First-principles data

vdW-DF2 predicts that trigonal Hf3PtS3Se5 in #156 has an electron band mass of 0.67 m_0. DFT-PBEsol gives Si3GeC6 in Cm (remark: doubtful: two programs disagree under PBEsol) an electron band mass of 0.57 m_0.